DFT results

Ag3Mg2Sc (P4/mmm) by DFT-r2SCAN => dNN(Mg–Ag) 2.87 Å, dNN(Sc–Ag) 2.94 Å
VPt5Ge (P4/mmm) by DFT-r2SCAN => dNN(Pt–Ge) 2.53 Å, Pt–Pt nearest-neighbor distance 2.75 Å, dNN(V–Pt) 2.75 Å